DFT results

Q: What does MACE-MPA-0 (machine-learned potential) give for copper iron aluminum oxide (Cu2FeAlO4) (P-31m)?
A: The compression modulus is 113 GPa.

Q: What does DFT-PBEsol give for the Mo-Ru compound MoRu5 (Cmmm)?
A: The compression modulus is 330 GPa.

Task: estimate the DFT-PBEsol result for Hf3V2C3N2 (I4/mmm).
Answer: compression modulus 269 GPa

Task: estimate the DFT-PBEsol result for yttrium chromium oxide (Y3Cr5O12) (Ia-3d).
Answer: compression modulus 161 GPa

Q: What does DFT-PBEsol give for TiMn2Fe5 (I4/mmm) (remark: doubtful: it relaxed to a cell whose proportions differ from the given one's by over 8%)?
A: The compression modulus is 187 GPa.

Task: estimate the SevenNet-0 (machine-learned potential) result for magnesium lead selenide (MgPbSe2) (P4/mmm).
Answer: compression modulus 59 GPa

Task: estimate the MACE-MPA-0 (machine-learned potential) result for tantalum magnesium nitride (Ta3MgN) (Cmcm).
Answer: compression modulus 166 GPa

Task: estimate the SevenNet-l3i5 (machine-learned potential) result for KInF3 (R-3).
Answer: compression modulus 30 GPa

Q: What does PET-OMat-S (machine-learned potential) give for the Ir-Rh-Al-Sn compound Ir2Rh4Al3Sn3 (Pmmm)?
A: The compression modulus is 170 GPa.

Task: estimate the DFT-PBEsol result for NpSbSe (P4/nmm).
Answer: compression modulus 79 GPa

Q: What does DFT-r2SCAN give for the Co-Ni-Al compound CoNi2Al8 (P-1)?
A: The compression modulus is 100 GPa.

Task: estimate the SevenNet-l3i5 (machine-learned potential) result for AgAlSTe (P1) (58% unlike-species pairs, P1 ordering).
Answer: compression modulus 46 GPa

Task: estimate the DFT-PBEsol result for D03 Fe3Ga.
Answer: compression modulus 203 GPa

Q: What does EAM (force field) give for the Co-Pt-Cu compound Co3Pt2Cu (C2/m)?
A: The compression modulus is 193 GPa.

Task: estimate the DFT-PBEsol result for the Sr-Fe-Ga compound SrFe2Ga5 (Immm).
Answer: compression modulus 70 GPa

Task: estimate the MACE-MPA-0 (machine-learned potential) result for potassium nickel chloride (K2NiCl5) (I4mm).
Answer: compression modulus 18 GPa